HfS2 (P-3m1) with Cl on 2.08% of the S sites (6.2×10²⁰ cm⁻³), bulk layered crystal, periodic array of neutral dopants, at the undoped r2SCAN+rVV10 lattice, no spin-orbit coupling by HSE06 on r²SCAN+rVV10 geometries (remark: not checked against measurements) -> free-electron density normalized to the dopant density (n/N$_{dop}$) 1, computed bandgap of the undoped material 1.855 eV